Computed values

Within RPBE, zirconium diboride (ZrB<sub>2</sub>) in P6/mmm, No. 191 (structure type AlB<sub>2</sub>, shear plane (11-22), shear direction [11-2-3], other σ<sub>ij</sub> = 0) (remark: not checked against measurements; in r2SCAN an instability sets in before the peak) is found to have a critical engineering shear strain at the stress peak of 35 %. 6-atom niobium cluster on the (111) surface of copper (no reaction with the surface) was studied in r²SCAN+rVV10 (remark: this method missed its lab check; a larger cell may hold a lower, longer shape), where its energy of the heaped or upright form less the flat-lying form equals 0.45 eV. The etch step *NH + HBr(g) → Br (on 1 Al) + *NH-H (HBr splitting its H-Br bond; once the site has reacted with 1 HBr) on AlN(10-10) (clean surface) (0.93 nm² surface cell) was studied in transition-state theory on rev-vdW-DF2//r²SCAN+rVV10 (remark: not checked against measurements), where its log10 of the rate of passage through the TS in s⁻¹ per free site from the gas-phase reactant at 1 Torr and 600 °C equals 4.5, its log10(k/s⁻¹) for barrier crossing from the adsorbed state at 25 °C equals 7.0, its log10(k/s⁻¹) for barrier crossing from the adsorbed state at 250 °C equals 9.3 and its log10(k/s⁻¹) for barrier crossing from the adsorbed state at 600 °C equals 10.5. the gas-phase dissociative ionization e⁻ + GeHEt → GeEt⁺ + H + 2 e⁻ was studied in r²SCAN-D4//ωB97X-D3(BJ) (remark: not checked against measurements), where its thermodynamic threshold energy at 0 K equals 9.73 eV. Within optB88-vdW//rev-vdW-DF2, AlH<sub>2</sub>(CH<sub>2</sub>CHCH<sub>2</sub>)(ads) on RhAl(110) with Al/Rh termination (remark: the same calculation in rev-vdW-DF2 missed its lab check on binding energies) is found to have a Gibbs free energy change on adsorption (harmonic) at 200 °C and 10 Pa of -1.84 eV, a Gibbs free energy change on adsorption (harmonic) at 300 °C and 10 Pa of -1.59 eV and a Gibbs free energy change on adsorption (harmonic) at 400 °C and 10 Pa of -1.34 eV. an extra Ru atom in FSG dielectric (SiOF) (7% F) (in the +2 charge state, mean over the most stable site of each cell) was studied in r²SCAN (remark: the glass is a bond-switching model), where its QTAIM charge of Ru equals 1.43 e and its total spin moment M<sub>tot</sub> equals 4 μ_B. the gas-phase dissociative electron attachment e⁻ + GeMe2Cl2 → GeMe2Cl⁻ + Cl was studied in ωB97M-V//ωB97X-D3(BJ) (remark: not checked against measurements), where its thermodynamic threshold energy at 0 K equals 2.23 eV. Within r²SCAN-D4//ωB97X-D3(BJ), the gas-phase ion-pair formation e⁻ + Co(SiH3)(CO)3 → Co(SiH3)(CO)2⁻ + CO⁺ + e⁻ (remark: not checked against measurements; the double hybrid and the other functionals disagree) is found to have a thermodynamic threshold energy at 0 K of 13.83 eV. an O vacancy near the interface of Si4O5N2 on Si(001) (4.7 Å into the amorphous Si4O5N2 from interface 1, total charge +1, reaction: among the atoms of Si-H-Si, a step that breaks Si-H and forms N-H) was studied in r²SCAN (remark: one path at one site in one model; a more direct path may be much lower; the products have a lower arrangement; only H's modes are counted; not checked against measurements), where its zero-point energy contribution to the forward reaction barrier for hydrogen (¹H) equals -0.084 eV, its forward-barrier shift from zero-point motion with deuterium equals -0.059 eV, its ΔZPE of the reverse barrier with hydrogen equals -0.182 eV, its ZPE(transition state) − ZPE(final state) for deuterium equals -0.129 eV, its reaction ZPE change, products minus reactants, with ¹H equals 0.098 eV and its difference in zero-point energy between products and reactants, with deuterium equals 0.069 eV. Within r²SCAN+rVV10, Ca and Si co-doped wurtzite AlN (25% and 25% of cation sites, respectively) (no applied stress, one SQS realization with cell contents Al<sub>24</sub>Ca<sub>12</sub>Si<sub>12</sub>N<sub>48</sub>) is found to have a c-axis longitudinal acoustic velocity with piezoelectric stiffening of 9.21 km/s. the surface reaction TiF<sub>3</sub>* → TiF<sub>2</sub>* + F* on the Al-terminated γ-TiAl(110) surface was studied in optB88-vdW//rev-vdW-DF2 (remark: the same calculation in rev-vdW-DF2 missed its lab check), where its energy barrier for the surface reaction from the adsorbed initial state equals 0.72 eV. Within PBEsol, HgMg<sub>2</sub> in Pnma, No. 62 (r2SCAN cell and atomic positions, with c > a > b) is found to have a ρ₀λ product along a (constant mean free path approximation) of 12.1 ×10⁻¹⁶ Ω m², a resistivity–mean free path product for transport along b, constant-λ approximation of 12.1 ×10⁻¹⁶ Ω m², a ρ₀λ product along c (constant mean free path approximation) of 12.0 ×10⁻¹⁶ Ω m² and a resistivity × mean free path (constant MFP, based on direction-averaged conductivity) of 12.1 ×10⁻¹⁶ Ω m².